DFT results

[PBEsol] monoclinic Sn4S4Se3Te in Cm, point defect Ga_Sn (site 3 of 3), on 1 of 8 sublattice sites: density of states within about 0.4 eV of the Fermi level = 0.293 states/eV per atom
[HISS] Ca2SiGeO6 in Fm-3m: shear modulus (Hill average) = 159.2 GPa, Young's modulus (Hill average) = 391.6 GPa, highest zone-centre vibration of the computed cell = 958.9 cm⁻¹, Poisson's ratio (Hill average) = 0.230, longitudinal speed of sound in a polycrystal = 9.717 km/s, transverse speed of sound in a polycrystal = 5.755 km/s
[PBEsol+D3(BJ)] monoclinic Ga4SiO8(110) surface in C2/m, t_film = 8.5 Å: electron affinity = 5.1 eV
[HSE06] monoclinic Pb11SnAu2Ni6 in Pm (remark: doubtful: it includes the strain energy of another functional's geometry): formation energy = 0.0 eV/atom
[PBEsol] hexagonal Pt2Si3 in P63/mmc, point defect Rh_Si (6-fold site), 16.7% Rh-doped: density of states within about 0.4 eV of the Fermi level = 0.409 states/eV per atom
[r2SCAN] orthorhombic NbTaHf2O8(100) surface in Cmm2, t_film = 10.2 Å (remark: doubtful: a label or description may not fit the structure that was computed): density of states within about 0.2 eV of the Fermi level = 0.349 states/eV per atom
[PBEsol] V2Pt3 in I4/mmm (remark: without LO-TO splitting): highest zone-center phonon = 309 cm-1
[HSE06] monoclinic Cr2MnAg2S6(010) surface in C2/m, t_film = 15.4 Å: ionization potential = 5.8 eV
[PBEsol] In3Al2P5 in Cm, Pb substituting for Al (site 1 of 2), 1 in 6 (remark: doubtful): net spin moment of the cell = 0.250 μB, largest spin moment on one atom = 0.027 μB
[r2SCAN] orthorhombic TiZrAs2Te2 in Imm2, neutral point defect V_Ti, relative to the pure elements, supercell of 30 atoms: formation energy = 4.4 eV
[r2SCAN+rVV10] tetragonal FeScC2(100) surface in P4/nmm, t_film = 5.0 Å: density of states within about 0.2 eV of the Fermi level = 0.410 states/eV per atom, spin polarisation near the Fermi level = -17.88 %, largest spin moment on one atom = 2.876 μB
[PBEsol] T′-phase lanthanum cuprate, point defect H_O (6-fold site), on 1 of 20 sublattice sites: substitution energy = 2.1 eV
[HSE06] monoclinic Ga8Sr3 in C2/m: density of states within about 0.4 eV of the Fermi level = 0.298 states/eV per atom
[HSE06] HgGa4P4Se in R3m, (11-20) surface, 3.9 Å film: mean distance to the nearest neighbour = 2.330 Å, distance between the film's outermost nuclei = 2.643 Å, shortest distance between two atoms = 2.292 Å
[PET-OMat-S (machine-learned potential)] tetragonal AlZn2Pd5 in I4/mmm: formation energy = -0.6 eV/atom
[mBEEF] orthorhombic MgCa4TeS4 in Immm: formation energy = -2.0 eV/atom
[r2SCAN+rVV10] orthorhombic VMg2O3 in Immm, point defect S_O (site 2 of 2), on 1 of 18 sublattice sites: net spin moment of the cell = 0.000 μB, largest spin moment on one atom = 2.285 μB
[WC] tetragonal rutile tin dioxide, point defect P_O, 12.5% P-doped: net spin moment of the cell = 0.984 μB, largest spin moment on one atom = 0.515 μB
[PBEsol+D3(BJ)] rhombohedral Cd5MgS6 in R3, point defect Cu_Cd (site 3 of 3), on 1 of 20 sublattice sites: calculated widest gap near the Fermi level = 1.264 eV, calculated gap between filled and empty levels = 0.000 eV
[PBEsol] triclinic In2ZnCu2S5 in P1, point defect Si_In (site 1 of 2), on 1 of 8 sublattice sites: substitution energy = 1.0 eV
[r2SCAN] monoclinic Sn3GeSi2 in Cm: formation energy = 0.1 eV/atom
[r2SCAN+SOC] tetragonal IrFeCaP2 in I-4m2, point defect S_P, on 1 of 10 sublattice sites: density of states within about 0.4 eV of the Fermi level = 0.407 states/eV per atom
[HSE03] monoclinic WSrBa2O6 in C2/m, point defect Se_O (5-fold site), on 1 of 24 sublattice sites: calculated widest gap near the Fermi level = 3.425 eV, calculated gap between filled and empty levels = 3.425 eV
[MACE-MPA-0+D3(BJ) (machine-learned potential)] wurtzite magnesium telluride, point defect Re_Mg, on 1 of 24 sublattice sites: substitution energy = 5.3 eV